DFT results

crystal  symmetry  system  method  remark  result
Al₅CoFe₄  P4/mmm  neutral O interstitial (Oᵢ), 40 atoms per supercell  PBEsol  doubtful  DOS within ~0.4 eV of EF 0.871 states/eV per atom
SrGe₂Sb₂  C2/m  -  r2SCAN  -  unit cell dimension a 7.391 angstrom; lattice parameter b 4.277 angstrom; unit-cell parameter c 9.399 angstrom; theoretical density 5.516 g/cm^3; avg. NN distance rNN 2.897 angstrom; mean Sr–neighbor distance (6 nearest neighbors) 3.342 angstrom
Nb₈Ta(100) slab  I4/mmm  slab thickness = 19.6 Å  HSE06  doubtful: it includes the strain energy of another functional's geometry  surface energy γ 2.39 J m⁻²
AlY₃(111) slab  Pm3̄m  slab thickness = 10.9 Å  SCAN+rVV10  doubtful: it includes the strain energy of another functional's geometry  surface energy γ 1.17 J m⁻²
Sr8BiSb5  I-4  neutral Bi-on-Sb antisite (site 1 of 2), 28-atom cell, from the pure elements  optB88-vdW  doubtful: it includes the strain energy of another functional's geometry  formation energy 0.30 eV
Cu3Sn  P63/mmc  Ni substituting for Cu, 1 in 18  AM05  -  DOS within ~0.4 eV of EF 0.298 states/eV per atom
Al₅Ga₂InAs₈  Cm  -  M05-2X  -  calculated max. energy gap near EF 3.912 eV; calculated HOMO-LUMO gap 3.912 eV
Hg₄CdSSe₄  Imm2  neutral Se vacancy defect (VSe) (site 2 of 4), relative to the pure elements, supercell of 30 atoms  PET-OMAD-S (machine-learned potential)  -  formation energy 1.79 eV
Ru₂LaBaGe₂  P4mm  -  LAK  -  DOS within ~0.4 eV of EF 0.598 states/eV per atom
Ba3In2O4S2  I4/mmm  (101) surface, 8.4 Å film  PBEsol  -  surface energy γ 0.74 J m⁻²
Fe₃Zr₂Si  P6₃/mmc  -  PBEsol+SOC  -  DOS within ~0.4 eV of EF 0.691 states/eV per atom; maximum local spin moment 1.650 Bohr magnetons; maximum absolute local orbital moment 0.048 Bohr magnetons
Ga₅In₂Sb₇  Cm  substitutional Si impurity at the Sb site (SiSb) (site 3 of 7), 1 in every 21 substituted  MACE-MPA-0 (machine-learned potential)  -  substitution energy E_sub 0.79 eV
Sc5MoN6  C2/m  -  HSE06  -  DOS within ~0.4 eV of EF 0.319 states/eV per atom
Ir₃Mn(111) slab  Pm3̄m  slab thickness = 6.5 Å  r2SCAN+rVV10  -  DOS within ~0.2 eV of EF 1.112 states/eV per atom; spin polarization near the Fermi level 32.25 %; maximum local spin moment 4.054 Bohr magnetons
Zr2PdAl  P4/mmm  (110) surface, 8.5 Å film  MACE-MPA-0 (machine-learned potential)  -  surface energy γ 1.58 J m⁻²
RhZnF₆(101̄0) slab  R3̄  slab thickness = 4.3 Å  r2SCAN  doubtful: the gap is so narrow that the bands may be crossed or inverted  calculated bandgap 0.03 eV